Calculated properties

B2 PtAl / HSE / N(E) within ~0.4 eV of EF 0.272 states/eV per atom
HfTiGe2C4 (space group P3m1) / RPA@r²SCAN / enthalpy of formation 0.16 eV per atom